Crystal & Space group & Case & Theory & Remark & net magnetic moment μ [μB/atom] & experimental value \\
\hline
Lu2CoGe2 & C2/m, no. 12 & - & DFT (PBE) & - & 0.0 & - \\
Re3Mn3In2C2 & P-4m2, no. 115 & - & r2SCAN meta-GGA & not the ground state & 1.0 & - \\
V3Mn3B4 & Amm2, no. 38 & - & DFT (PBE) & - & 0.3 & - \\
Mn2Ni & P4/nmm, no. 129 & - & optB86b-vdW & - & 0.3 & - \\
Fe3AlB & Pm-3m, no. 221 & same cell size and shape as Ti3AlB & MS2 & - & 1.4 & - \\
CsKMnF4 & I4mm, no. 107 & - & PBEsol+U & - & 0.7 & - \\
γ-elemental iron & - & - & DFT (PBEsol) & - & 0.9 & Fe (fcc, Fm-3m): saturation moment per atom 2.5 μB (film, metastable fcc, epitaxial, high-spin, lattice constant 3.65 A) \\
PbFe2HfO6 & R32, no. 155 & - & revTPSS & - & 0.6 & - \\
Rb2V4O7 & P-31m, no. 162 & - & r2SCAN meta-GGA & - & 0.6 & - \\
LaCrP3 & P63/mmc, no. 194 & - & DFT (PBE) & - & 0.3 & - \\
Co3Fe & Pm-3m, no. 221 & - & r2SCAN meta-GGA & - & 2.0 & - \\
MnNiCl2I2 & Cm & +2.4% uniaxial strain along [001], other dimensions held & DFT-LDA & - & 1.1 & - \\